Computed values

At the r²SCAN with semicore states level, an O atom (bonded to 3 In and 1 Zn at 2.12 to 2.28 Å) in non-crystalline In-Zn oxide of metal composition In:Zn = 1:2 (pristine, quenched model 6) (remark: such values missed their lab check; a learned potential made the glass) shows a quadrupole coupling C_Q of ¹⁷O of -2.77 MHz.

At the HSE06 on r²SCAN geometries level, an O atom (bonded to 1 In, 1 Ga and 1 Zn; 3.45 Å from the defect) at an O vacancy holding two H (charge +2; as one H on metal and a hydroxyl; the missing O was bonded to 1 In, 1 Ga and 1 Zn; nearest metals Ga at 2.1 Å, Zn at 2.2 Å, In at 2.7 Å, Ga at 2.8 Å and Zn at 3.1 Å) in a-InGaZnO (In:Ga:Zn = 1:4:1) (remark: such values missed their lab check; a learned potential made the glass) shows a quadrupole coupling C_Q of ¹⁷O of 5.65 MHz.

At the HSE06 on r²SCAN geometries level, an O atom (bonded to 4 Zn; 3.30 Å from the defect) at interstitial H (charge -1; as H on metal; nearest metals Ga at 1.6 Å, Ga at 2.5 Å, Zn at 2.7 Å, Ga at 2.8 Å and Zn at 3.0 Å) in non-crystalline Ga-Zn oxide of metal composition Ga:Zn = 1:1 (remark: such values missed their lab check; a learned potential made the glass; usually not the lowest form at this charge; includes a lasting rearrangement of the glass) shows a quadrupole coupling C_Q of ¹⁷O of 1.76 MHz.

At the LAK on r²SCAN geometries level, an O atom (bonded to 2 In, 1 Ga and 1 Zn; 3.57 Å from the defect) at interstitial H (charge -1; as a hydroxyl; nearest metals Zn at 2.6 Å, In at 2.9 Å, In at 2.9 Å, Ga at 3.0 Å and In at 3.1 Å) in amorphous In-Ga-Zn oxide (In:Ga:Zn = 3:1:1) (remark: such values missed their lab check; a learned potential made the glass; it may ionize in a larger cell; metals trap two of the electrons, and in HSE06 such forms are almost never as stable as charge +1) shows a quadrupole coupling C_Q of ¹⁷O of -2.23 MHz.

At the HSE06 on r²SCAN geometries level, an O atom (bonded to 2 Ga and 1 Zn; 3.53 Å from the defect) at interstitial H (charge -1; as H on metal; nearest metals Ga at 1.6 Å, Zn at 1.8 Å, Zn at 3.0 Å, Ga at 3.4 Å and Ga at 3.4 Å) in amorphous Ga-Zn oxide (Ga:Zn = 2:1) (remark: such values missed their lab check; a learned potential made the glass; usually not the lowest form at this charge) shows a quadrupole coupling C_Q of ¹⁷O of 5.84 MHz.

According to HSE06 on r²SCAN geometries, an O atom (bonded to 3 In; 3.07 Å from the defect) at interstitial H (charge +1; as a hydroxyl; nearest metals In at 2.6 Å, In at 2.7 Å, In at 2.7 Å, In at 2.9 Å and In at 2.9 Å) in In$_2$O$_3$ in the amorphous phase (remark: such values missed their lab check; a learned potential made the glass) has a quadrupole coupling C_Q of ¹⁷O of 5.87 MHz.

According to r2SCAN, an O atom (bonded to 1 Ga and 2 Zn; 2.75 Å from the defect) at an O vacancy with one H 2.4 Å away (charge -1; as H on metal; the missing O was bonded to 1 Ga and 2 Zn; the metals nearest to the vacant site are Zn at 1.5 Å, Ga at 1.6 Å, Zn at 1.6 Å, Zn at 3.5 Å and Ga at 3.6 Å) in low-density amorphous InGaZnO$_4$ (5.24 g/cm³) (remark: such values missed their lab check; a learned potential made the glass; metals trap two of the electrons, and in HSE06 such forms are almost never as stable as charge +1) has a quadrupole coupling C_Q of ¹⁷O of 5.08 MHz and a field-gradient asymmetry η of 0.87.

At the LAK on r²SCAN geometries level, an O atom (bonded to 2 In and 1 Ga at 1.90 to 2.30 Å) in amorphous In-Ga oxide (In:Ga = 2:1) (defect-free, quenched sample 7) (remark: such values missed their lab check; a learned potential made the glass; the sign means little, as η is near 1) shows a quadrupole coupling C_Q of ¹⁷O of -3.26 MHz.